compound  symmetry  case  theory  remark  defect formation enthalpy ΔH$_f$ [eV]
K$_2$Y$_4$Cu$_4$Se$_9$  C2/m, #12  neutral potassium-site vacancy ($\mathrm{V_{K}}$), 38-atom cell, from the pure elements  r2SCAN meta-GGA  -  3.0
ordered GeS$_{0.375}$Se$_{0.5}$Te$_{0.125}$  Cm, #8  neutral germanium-site vacancy ($\mathrm{V_{Ge}}$) (site 2 of 8), 48-atom cell, from the pure elements  mBEEF  doubtful: it includes the strain energy of another functional's geometry  -0.2
Ti$_4$Si$_2$CN  P$\bar{3}$m1, #164  neutral antisite nitrogen on the carbon sublattice ($\mathrm{N_{C}}$), 32-atom cell, from the pure elements  DFT (PBEsol)  -  -2.1
Tl$_6$SI$_4$  P4/mnc, #128  neutral iodine-site vacancy ($\mathrm{V_{I}}$), 44-atom cell, from the pure elements  r²SCAN+rVV10  doubtful: a missing or small moment may come from starting with too little spin, or none  3.2
ZrNiSi  Pnma  neutral P interstitial, 24-atom cell, from the pure elements  DFT-LDA  doubtful: it includes the strain energy of another functional's geometry  0.4
ordered W$_{0.5}$Mo$_{0.5}$Se$_2$  P$\bar{6}$m2, #187  neutral native molybdenum interstitial ($\mathrm{Mo_{i}}$), 24-atom cell, from the pure elements  r2SCAN meta-GGA  doubtful: it includes the strain energy of another functional's geometry  4.2
InGa$_6$P$_3$As$_4$  R3m, #160  neutral gallium-site vacancy ($\mathrm{V_{Ga}}$) (site 3 of 6), 42-atom cell, from the pure elements  r2SCAN meta-GGA  doubtful  3.8
ScIn2Al2N5  Cm  neutral In-on-Al antisite (site 2 of 2), 30-atom cell, from the pure elements  MACE-MPA-0 (machine-learned potential)  -  3.0
barite (BaSO$_4$)  -  neutral barium-site vacancy ($\mathrm{V_{Ba}}$), 48-atom cell, from the pure elements  optB88-vdW  doubtful: it includes the strain energy of another functional's geometry  12.5
ordered Hf$_{0.5}$Ti$_{1.5}$CN  R$\bar{3}$m, #166  neutral antisite hafnium on the titanium sublattice ($\mathrm{Hf_{Ti}}$) (next to 3 C and 3 N), 32-atom cell, from the pure elements  HSE06 hybrid DFT  doubtful: it includes the strain energy of another functional's geometry  0.1
ordered InP$_{0.75}$Sb$_{0.25}$  P1, #1  neutral antisite antimony on the phosphorus sublattice ($\mathrm{Sb_{P}}$) (site 1 of 3), 32-atom cell, from the pure elements  PET-OMat-S (machine-learned potential)  -  0.3
MnCoSi$_2$  P4/mmm, #123  neutral antisite cobalt on the manganese sublattice ($\mathrm{Co_{Mn}}$), 32-atom cell, from the pure elements  r2SCAN meta-GGA  -  0.2
Zr$_3$Pd$_4$Sb$_4$  I$\bar{4}$2m, #121  neutral native antimony interstitial ($\mathrm{Sb_{i}}$), 33-atom cell, from the pure elements  r²SCAN+SOC  doubtful: it includes the strain energy of another functional's geometry  2.4
TiNi$_2$Si$_2$  I4/mmm, #139  neutral carbon interstitial ($\mathrm{C_{i}}$), 25-atom cell, from the pure elements  HSE06 hybrid DFT  doubtful: it includes the strain energy of another functional's geometry  1.8
Ru$_2$CuZn$_9$  P4/mmm, #123  neutral antisite ruthenium on the zinc sublattice ($\mathrm{Ru_{Zn}}$) (site 4 of 4), 48-atom cell, from the pure elements  DFT (PBEsol)  -  0.7
CaMg$_2$Pd$_9$  P4/mmm, #123  neutral antisite calcium on the palladium sublattice ($\mathrm{Ca_{Pd}}$) (site 2 of 4), 24-atom cell, from the pure elements  SCAN  doubtful: it includes the strain energy of another functional's geometry  -0.7
Hf3GaC2  P63/mmc  neutral N interstitial, 36-atom cell, from the pure elements  r²SCAN+SOC  doubtful: it includes the strain energy of another functional's geometry  -0.6
TaMnGa$_2$  P4/mmm, #123  neutral helium interstitial ($\mathrm{He_{i}}$), 32-atom cell, from the pure elements  r²SCAN+rVV10  -  3.1
MoCu$_3$Te$_4$  P$\bar{4}$3m, #215  neutral native copper interstitial ($\mathrm{Cu_{i}}$), 32-atom cell, from the pure elements  r2SCAN meta-GGA  -  0.8
Co$_3$Cu$_3$S$_8$  R$\bar{3}$m, #166  neutral cobalt-site vacancy ($\mathrm{V_{Co}}$), 28-atom cell, from the pure elements  DFT (PBEsol)  -  3.0
Ca$_3$Rh$_8$In  Cm, #8  neutral calcium-site vacancy ($\mathrm{V_{Ca}}$) (next to 3 Ca, 1 In and 12 Rh), 36-atom cell, from the pure elements  r2SCAN meta-GGA  -  3.0
K$_2$B$_2$S$_7$  P$\bar{1}$, #2  neutral potassium-site vacancy ($\mathrm{V_{K}}$), 44-atom cell, from the pure elements  SevenNet-0 (machine-learned potential)  -  2.5
W$_3$RhB$_3$  Cmcm, #63  neutral tungsten-site vacancy ($\mathrm{V_{W}}$) (4-fold site), 42-atom cell, from the pure elements  DFT (PBEsol)  -  2.4
GeSe$_2$  I$\bar{4}$2d, #122  neutral selenium-site vacancy ($\mathrm{V_{Se}}$), 30-atom cell, Ge-rich  PET-OMat-S (machine-learned potential)  -  0.8